- Nb grain-boundary diffusion in the Σ = 11 (113)[1-10] symmetric tilt GB of FCC Ir: RPBE (remark: the same calculation in r2SCAN missed its lab check) migration barrier of the pair of substitutional Nb and a vacancy on Ir sites (along [1-10]) 1.38 eV, migration barrier of the pair of substitutional Nb and a vacancy on Ir sites (along [33-2]) 2.36 eV